First-principles data

formula, system, functional, remark, stable charge with the Fermi level at the VBM of GaAs [e], stable charge with the Fermi level at the CBM of GaAs [e]
an O vacancy with added 2 H near the interface of Al2O3 on Ga-terminated GaAs(001), "0.1 Å into the amorphous Al2O3 from interface 1, the upper cation-terminated (001) face of GaAs against Al2O3", TASK, one site in one model; shallow levels aren't counted; includes a wider rearrangement of the stack, 2, -2
gallium on the arsenic site near the HfO₂/GaAs(110) interface, "7.3 Å into the GaAs from interface 1, the upper (110) face of GaAs against HfO2, at a site bonded to 4 Ga", TASK, one site in one model; shallow levels aren't counted, 0.00, -2
interstitial H in the near-interface region of a pseudomorphic In₀.₅Ga₀.₅P/GaAs(001) heterostructure, "0.4 Å into the GaAs from interface 1, bonded to 1 P at charge +1, bonded to 1 Ga at charge -1", HISS, one site in one model; shallow levels aren't counted; its depth differs with its charge, 1, -1